Calculated properties

1. wurtzite OZn, Ag on the Zn site adjacent to F on the O site (Ag_{Zn}–F_{O}), charge +1, spin 1/2, about Cs symmetry, nucleus: Zn with 4 O at 1.95 to 1.99 Å, 3.06 Å from the atom with the most spin, mean of 2 alike: HSE06 quadrupole coupling eQVzz/h of ⁶⁷Zn -8.44 MHz, field-gradient asymmetry η 0.65, net spin on the atom (in its Voronoi cell) 0.005 electrons, net s spin on the atom (in its PAW sphere) -0.001 electrons, net d spin on the atom (in its PAW sphere) 0.006 electrons